rhombohedral Y4MgRu2Cu in R-3m, #166 was studied in DFT-r2SCAN, where its states at the Fermi level equals 0.68 per eV per atom.
Cu3Au-type NbIr3 was studied in DFT-r2SCAN, where its states at the Fermi level equals 0.31 per eV per atom.
orthorhombic CoO2 in Pbcn, #60 was studied in r²SCAN+U, where its states at the Fermi level equals 0.11 per eV per atom.
tetragonal LaHfRh2 in P4/mmm, #123 was studied in DFT-r2SCAN, where its states at the Fermi level equals 0.81 per eV per atom.
Within DFT-r2SCAN, orthorhombic Sr4RhCu3 in Pmm2, #25 is found to have a states at the Fermi level of 0.57 per eV per atom.
La3Ni2Zn in P21/c was studied in DFT-r2SCAN, where its states at the Fermi level equals 0.74 per eV per atom.
Within DFT-r2SCAN, tetragonal La2RhAl7 in P-4m2, #115 is found to have a states at the Fermi level of 0.34 per eV per atom.
Within DFT-r2SCAN, rhombohedral Ti5Pt2C3 in R-3m, #166 is found to have a states at the Fermi level of 0.67 per eV per atom.
orthorhombic Pd5Ga in Cmmm, #65 was studied in DFT-r2SCAN, where its states at the Fermi level equals 0.90 per eV per atom.
Within r²SCAN+rVV10, monoclinic Sr3Zn2Bi4 in C2/m, #12 is found to have a states at the Fermi level of 0.17 per eV per atom.
Within DFT-r2SCAN, VCu3Au12 in P4/mmm is found to have a states at the Fermi level of 0.43 per eV per atom.
Within DFT-r2SCAN, orthorhombic Sc3ZrAl4 in Pmma, #51 is found to have a states at the Fermi level of 0.56 per eV per atom.
Within DFT-r2SCAN, orthorhombic CaLaPd2 in Pmc2_1, #26 is found to have a states at the Fermi level of 0.64 per eV per atom.
Within DFT-r2SCAN, orthorhombic CaRhSb in Pnma, #62 is found to have a states at the Fermi level of 0.57 per eV per atom.
Within DFT-r2SCAN, V12Sn3Bi in Pmmm is found to have a states at the Fermi level of 0.83 per eV per atom.
La3Si4 in Immm was studied in DFT-r2SCAN, where its states at the Fermi level equals 0.53 per eV per atom.
tetragonal LaSe2 in I4/mmm, #139 was studied in r²SCAN+rVV10, where its states at the Fermi level equals 0.15 per eV per atom.
Within r²SCAN+U+rVV10, trigonal Cs3Cu2HgCl9 in P-3m1, #164 is found to have a states at the Fermi level of 0.25 per eV per atom.
Within DFT-r2SCAN, YPd5Al2 in I4/mmm is found to have a states at the Fermi level of 0.24 per eV per atom.
Within DFT-r2SCAN, orthorhombic LaAuGe2 in Cmcm, #63 is found to have a states at the Fermi level of 0.30 per eV per atom.
orthorhombic Sr2Pd2Pt in Immm, #71 was studied in DFT-r2SCAN, where its states at the Fermi level equals 0.28 per eV per atom.
Within DFT-r2SCAN, monoclinic La2RhCuAu in P2_1/m, #11 is found to have a states at the Fermi level of 0.68 per eV per atom.
Within DFT-r2SCAN, tetragonal YSc3Pt4 in P4/mmm, #123 is found to have a states at the Fermi level of 0.54 per eV per atom.
Within DFT-r2SCAN, tetragonal Ba2Rh4BiSb3 in P-4m2, #115 is found to have a states at the Fermi level of 0.68 per eV per atom.